Simulation summary

Compound; Space group; Case; Functional; Energy of formation [eV]
CeHf7O16; P-1; neutral Ce vacancy, Ce-rich; r2SCAN; 14.51